First-principles data

Pd3Ni3GeSi5 in P4mm, #99 by PET-OMat-S (machine-learned potential) → elastic constant C44 79.80 GPa, Poisson's ratio (Hill average) 0.347
TaPd5Zn4 in P4/mmm by MACE-MPA-0 (machine-learned potential) → elastic constant C44 82.06 GPa, Poisson's ratio (Hill average) 0.327, longitudinal speed of sound in a polycrystal 4.490 km/s, transverse speed of sound in a polycrystal 2.275 km/s, elastic Debye temperature 308.9 K
MnFe8Pt3Pd4 in P4mm, #99 by MACE-MPA-0 (machine-learned potential) → elastic constant C44 104.4 GPa, Poisson's ratio (Hill average) 0.299, longitudinal speed of sound in a polycrystal 4.983 km/s, transverse speed of sound in a polycrystal 2.666 km/s, elastic Debye temperature 370.4 K
Ti4C2TeSe in P-6m2, #187, cell parameters taken from Zr4C2TeSe by PBEsol → elastic constant C44 43.09 GPa, Poisson's ratio (Hill average) 0.125, longitudinal speed of sound in a polycrystal 4.869 km/s, transverse speed of sound in a polycrystal 3.188 km/s, elastic Debye temperature 406.1 K